Calculated properties

formula & space group & method & result & experiment \\
\hline
BiP & Cmc21 & r2SCAN with spin-orbit coupling & band gap by r2SCAN with spin-orbit coupling 0.12 eV; topological band gap by r2SCAN 0.00 eV & - \\
SrMnGe & P4/nmm & r2SCAN+rVV10 & net magnetic moment 0.00 μB per atom & - \\
Li1 Mo1 Nb1 O6 & R3 & r²SCAN & density 4.59 g/cm³; cohesive energy 5.86 eV/atom & - \\
O6 Te1 Zn3 & R3 & r²SCAN & density 6.50 g/cm³; energy above competing phases 30 meV/atom; cohesive energy 3.82 eV/atom & - \\
rock-salt YO & - & linear response in PBEsol & electron-phonon coupling λ 1.04 & - \\
Li2PtH4 & P4/mmm & r2SCAN+rVV10 & density 5.53 g/cm³; energy above competing phases -16 meV/atom; cohesive energy 3.15 eV/atom; states at Fermi level 0.05 per eV per atom & - \\
K1 Li2 Sb1 & Fm-3m & HSE & net magnetic moment 0.00 μB per atom & - \\
B1 H1 Hf1 & R-3m & phonons alone in PBEsol, at 300 K & mean free path of electrons at 300 K 34.7 nm & - \\
Fe1 Se2 Tl1 & I-4m2 & HSE & calculated band gap 1.24 eV & Fe1 Se2 Tl1 (C2/m): band gap 0.68 eV (electrical conductivity vs temperature) \\
Ba2OI2 & P42/m & r²SCAN & formation energy -2.43 eV per atom & - \\
Cs1 Ge1 La1 S4 & P2_1 & GGA-PBEsol & net magnetic moment 0.00 μB per atom & - \\
Ni2 Rh1 Sb1 & P4/mmm & GGA-PBE & density 10.21 g/cm³; energy above competing phases 50 meV/atom; cohesive energy 4.67 eV/atom; states at Fermi level 0.54 per eV per atom & - \\
K2PbH2S3 & P1 & r2SCAN+rVV10 & calculated band gap 2.39 eV & - \\
Ba5Ga5Pb & P-6m2 & r²SCAN & formation energy -0.60 eV per atom & - \\
Nb1 Te2 & Fd-3m & r2SCAN+rVV10 & calculated band gap 0.00 eV & Nb1 Te2 (C2/m): band gap 0 eV (a metal, no gap) \\
MgTi2CN2 & P-3m1 & r2SCAN, at 300 K with vibrations & volume at 300 K with vibrations by r2SCAN 10.05 Å³ per atom & - \\
Ga1 La3 N1 & Pm-3m & GGA-PBEsol & density 6.66 g/cm³; states at Fermi level 0.51 per eV per atom & - \\
Ti3Os & Pm-3n & r²SCAN & net magnetic moment 0.00 μB per atom & - \\
NaCaTaS4 & Pnma & r2SCAN+rVV10 with independent particles and HSE06's gap, at long wavelengths & long-wave birefringence by independent particles 0.098; long-wave refractive index by independent particles 2.15 & - \\
Cu2 Na1 S2 & R-3m & r2SCAN+rVV10, from the optical spectrum & plasma energy of the free electrons 3.16 eV & - \\
Co2 Ge2 Sm1 & I4/mmm & r²SCAN & density 8.44 g/cm³; energy above competing phases -47 meV/atom; states at Fermi level 0.53 per eV per atom & - \\
Br4 S1 W1 & I4 & r2SCAN+D4 & density 4.70 g/cm³; energy above competing phases 16 meV/atom & Br4 S1 W1 (P21/c): density 5.06 g/cm³ (single crystal, X-ray density, X-ray diffraction) \\
SrTeO3 & R3c & r²SCAN & formation energy -2.02 eV per atom & - \\
Cu3 In1 Pd4 & I4/mmm & r²SCAN & resistivity at 300 K 3.9 μΩ cm & - \\